Q: What does r2SCAN give for N substituting for O (site 2 of 3) in NaLaZr2O6 (space group Imm2) (1 in 18)?
A: The net spin moment of the cell is 1 μB and the largest spin moment on one atom is 0.559 μB.

Q: What does PBE0 give for neutral Ga<sub>i</sub> in ordered In<sub>0.25</sub>Ga<sub>0.25</sub>Al<sub>0.5</sub>N (space group Cm, no. 8) (32-atom supercell) (remark: doubtful)?
A: The net spin moment of the cell is 0.500 μB and the largest spin moment on one atom is 0.128 μB.

Task: estimate the PBEsol+D3 result for neutral V<sub>Be</sub> in Be1 O4 S1 (space group I-4, no. 82) (30-atom supercell).
Answer: net spin moment of the cell 2 μB and largest spin moment on one atom 0.317 μB

Q: What does PBE+D4 give for neutral As<sub>i</sub> in wurtzite AlAs (36-atom supercell) (remark: doubtful)?
A: The net spin moment of the cell is 0.499 μB and the largest spin moment on one atom is 0.147 μB.

Q: What does r2SCAN give for Mg<sub>Ga</sub> in Al1 Ga1 N1 P1 (space group R3m, no. 160) (14.3% Mg doping) (remark: doubtful: the moment doesn't fit the electron count, so bands are partly filled on this k-mesh)?
A: The net spin moment of the cell is 0.597 μB and the largest spin moment on one atom is 0.054 μB.

Q: What does PBEsol+D3(BJ) give for Si<sub>Bi</sub> (site 3 of 4) in ordered Bi<sub>2</sub>Se<sub>1.5</sub>Te<sub>1.5</sub> (space group Cm, no. 8) (1 in every 12 substituted) (remark: doubtful: the moment doesn't fit the electron count, so bands are partly filled on this k-mesh)?
A: The net spin moment of the cell is 0.778 μB and the largest spin moment on one atom is 0.114 μB.

Q: What does PBEsol give for Mn substituting for Cu in RhCuAl4 (space group I422) (1 in 4) (remark: doubtful)?
A: The net spin moment of the cell is 1.728 μB.

Task: estimate the PBE+U result for Se<sub>Cl</sub> in a sheet of Cl1 Cr1 O1 (12.5% Se doping).
Answer: net spin moment of the cell 23 μB and largest spin moment on one atom 2.994 μB

Q: What does PW91 give for Sb<sub>Mo</sub> in ordered Mo<sub>0.5</sub>W<sub>0.5</sub>S<sub>2</sub> (space group P-6m2, no. 187) (-1% biaxial strain in the (0001) plane, 1/4 doping) (remark: doubtful)?
A: The net spin moment of the cell is 0.000 μB and the largest spin moment on one atom is 0.000 μB.

Q: What does PBE+D3(BJ) give for C<sub>N</sub> (site 2 of 2) in β-Si<sub>3</sub>N<sub>4</sub> (space group P6<sub>3</sub>/m, no. 176) (6.25% C doping)?
A: The net spin moment of the cell is 1 μB and the largest spin moment on one atom is 0.760 μB.

Q: What does PBE give for a neutral Si vacancy (site 2 of 2) in GeSi2N4 (space group Cc) (28-atom cell)?
A: The net spin moment of the cell is 4 μB and the largest spin moment on one atom is 0.464 μB.

Task: estimate the r2SCAN result for a neutral W vacancy in a sheet of WTe2 (36-atom cell) (remark: doubtful).
Answer: net spin moment of the cell 2.002 μB

Task: estimate the PBE result for Nb substituting for W in a sheet of WSe2 (11.1% Nb) (remark: doubtful: the moment doesn't fit the electron count, so bands are partly filled on this k-mesh).
Answer: net spin moment of the cell 0.549 μB and largest spin moment on one atom 0.123 μB

Q: What does PBEsol give for neutral V<sub>As</sub> in CuAu-ordered In<sub>0.5</sub>Al<sub>0.5</sub>As (32-atom supercell) (remark: doubtful)?
A: The net spin moment of the cell is 0.333 μB and the largest spin moment on one atom is 0.020 μB.

Task: estimate the HSE06 result for neutral V<sub>C</sub> in body-centered tetragonal C (32-atom supercell) (remark: doubtful).
Answer: net spin moment of the cell 1.998 μB

Q: What does rev-vdW-DF2 give for Zr<sub>Sc</sub> (site 2 of 2) in La1 O6 Ru1 Sc2 (space group R3, no. 146) (25% Zr doping)?
A: The net spin moment of the cell is 0.998 μB and the largest spin moment on one atom is 0.534 μB.

Q: What does r2SCAN give for P<sub>S</sub> (site 3 of 3) in ordered CdS<sub>0.75</sub>Se<sub>0.25</sub> (space group R3m, no. 160) (1 in every 12 substituted) (remark: doubtful: the moment doesn't fit the electron count, so bands are partly filled on this k-mesh)?
A: The net spin moment of the cell is 0.779 μB and the largest spin moment on one atom is 0.187 μB.

Task: estimate the PBE result for neutral V<sub>Zn</sub> (next to 1 S and 3 Se) in S1 Se2 Zn3 (space group P3m1, no. 156) (24-atom supercell) (remark: doubtful: the moment doesn't fit the electron count, so bands are partly filled on this k-mesh).
Answer: net spin moment of the cell 0.595 μB and largest spin moment on one atom 0.080 μB

Task: estimate the PBE result for N substituting for O (site 1 of 4) in ScAlTa2O8 (space group Imm2) (1 in 24).
Answer: net spin moment of the cell 1 μB and largest spin moment on one atom 0.443 μB

Q: What does PBE+D3(BJ) give for Br<sub>S</sub> (site 2 of 3) in Hf1 S3 Se1 Sn1 (space group P3m1, no. 156) (1 in every 12 substituted) (remark: doubtful)?
A: The net spin moment of the cell is 0.331 μB and the largest spin moment on one atom is 0.048 μB.

Task: estimate the PBEsol result for N<sub>O</sub> in Cs2 O1 (space group Pnnm, no. 58) (1 in every 8 substituted).
Answer: net spin moment of the cell 1 μB and largest spin moment on one atom 0.859 μB

Task: estimate the PBE+D3(BJ) result for Zn<sub>In</sub> in Br2 I2 In1 Li1 (space group P2/m, no. 10) (1 in every 4 substituted) (remark: doubtful).
Answer: net spin moment of the cell 0.307 μB and largest spin moment on one atom 0.029 μB

Task: estimate the r2SCAN result for Ti<sub>Sb</sub> in a sheet of Sb2 Sn1 Te4 (1 in every 8 substituted).
Answer: net spin moment of the cell 1 μB

Q: What does PBE give for Si<sub>N</sub> (site 1 of 3) in N5 Sc4 Y1 (space group R-3m, no. 166) (1 in every 15 substituted) (remark: doubtful: the moment doesn't fit the electron count, so bands are partly filled on this k-mesh)?
A: The net spin moment of the cell is 0.856 μB and the largest spin moment on one atom is 0.197 μB.

Task: estimate the PBEsol result for N<sub>O</sub> (next to 1 Al, 1 La and 2 Y) in Al1 La1 O6 Y2 (space group R3, no. 146) (16.7% N doping).
Answer: net spin moment of the cell 1 μB and largest spin moment on one atom 0.479 μB

Q: What does LDA give for Cd substituting for Al in GaAlPSb (space group P3m1) (11.1% Cd) (remark: doubtful)?
A: The net spin moment of the cell is 0.000 μB and the largest spin moment on one atom is 0.000 μB.

Q: What does PBE+D3(BJ) give for a neutral As vacancy in GaAl2PAs2 (space group Imm2) (30-atom cell) (remark: doubtful: the moment doesn't fit the electron count, so bands are partly filled on this k-mesh)?
A: The net spin moment of the cell is 0.778 μB and the largest spin moment on one atom is 0.110 μB.

Q: What does PBEsol give for neutral V<sub>Ga</sub> (site 5 of 5) in As5 Ga5 In1 P1 (space group P3m1, no. 156) (36-atom supercell) (remark: doubtful: the moment doesn't fit the electron count, so bands are partly filled on this k-mesh)?
A: The net spin moment of the cell is 0.625 μB and the largest spin moment on one atom is 0.057 μB.

Task: estimate the PBE result for In<sub>Ge</sub> in Ge2 N4 Si1 (space group I-42d, no. 122) (25% In doping).
Answer: net spin moment of the cell 1 μB and largest spin moment on one atom 0.174 μB

Q: What does PBE+D3(BJ) give for neutral V<sub>Se</sub> in ordered HfS<sub>1.5</sub>Se<sub>0.5</sub> (space group P3m1, no. 156) (24-atom supercell) (remark: doubtful: the moment doesn't fit the electron count, so bands are partly filled on this k-mesh)?
A: The net spin moment of the cell is 1.134 μB and the largest spin moment on one atom is 0.125 μB.

Task: estimate the r2SCAN result for Ge substituting for B in BaGaBO3H2 (space group P63/m) (25% Ge).
Answer: net spin moment of the cell 1 μB and largest spin moment on one atom 0.236 μB

Task: estimate the PBE+D3(BJ) result for P<sub>O</sub> in Cd1 In2 O4 (space group I4<sub>1</sub>/amd, no. 141) (1 in every 16 substituted) (remark: doubtful).
Answer: net spin moment of the cell 0.331 μB and largest spin moment on one atom 0.182 μB